Computed values

## Au6HfY(110) surface [P21/m]
DFT-r2SCAN results
surface formation energy: 1.13 J/m²

## LiPt2Al [P4/mmm], (101) surface
DFT-r2SCAN results
surface formation energy: 1.74 J/m²

## Er3SmS6(10-3) surface [P21/m]
DFT-r2SCAN results
surface formation energy: 0.79 J/m²

## MoO3 [R3c], (11-23) surface
DFT-r2SCAN results
surface formation energy: 0.59 J/m²

## AlLaCaGeO6(01-15) surface [R3]
DFT-r2SCAN results
surface formation energy: 1.35 J/m²

## Ta2Cr2O11(0001) surface [R-3m], spin-unpolarized
r2SCAN+rVV10 results
surface formation energy: 0.20 J/m²

## TiAl2O5(11-2) surface [C2/c]
DFT-r2SCAN results
surface formation energy: 1.22 J/m²

## NaSn2(PO4)3 [R-3], (11-26) surface
DFT-r2SCAN results
remark: perhaps lowered by a distortion
surface formation energy: 1.16 J/m²

## Co5Ge [P-62m], (10-10) surface
DFT-r2SCAN results
surface formation energy: 1.96 J/m²

## Ti3Mn2O8(210) surface [P4332]
DFT-r2SCAN results
surface formation energy: 1.03 J/m²

## CdBa2S2F2(112) surface [P42/nmc]
DFT-r2SCAN results
surface formation energy: 0.50 J/m²

## Ti3Hf3C2N3(10-1) surface [Cm]
DFT-PBEsol results
surface formation energy: 1.92 J/m²

## Ti4Os5Ge [C2/m], (001) surface
DFT-r2SCAN results
surface formation energy: 3.09 J/m²

## BiMgRb(001) surface [P4/nmm]
DFT-r2SCAN results
surface formation energy: 0.11 J/m²

## V2Zn2Ag3CaO12(111) surface [Pn-3]
DFT-r2SCAN results
surface formation energy: 0.92 J/m²

## Sc2Te3(0001) surface [R-3m]
DFT-r2SCAN results
surface formation energy: 0.04 J/m²

## Rh3Y(01-12) surface [R-3m]
DFT-r2SCAN results
surface formation energy: 1.95 J/m²

## Ni4ScGe2(301) surface [P42/mnm], spin-unpolarized
DFT-r2SCAN results
surface formation energy: 1.82 J/m²

## ordered Sn0.1Ge0.9(130) surface [I-4]
r2SCAN+rVV10 results
surface formation energy: 1.25 J/m²

## GaNiBaO(001) surface [P4/nmm], spin-unpolarized
DFT-r2SCAN results
surface formation energy: 0.43 J/m²

## Ga2NiLa2(100) surface [Cmcm], spin-unpolarized
DFT-r2SCAN results
surface formation energy: 1.08 J/m²

## Ga3Ta2Ti4C4(0001) surface [P-6m2]
DFT-r2SCAN results
surface formation energy: 1.24 J/m²

## NaB13C2(110) surface [Imma]
DFT-r2SCAN results
surface formation energy: 2.83 J/m²

## BeCd2MgS4(110) surface [C2221]
DFT-r2SCAN results
surface formation energy: 0.31 J/m²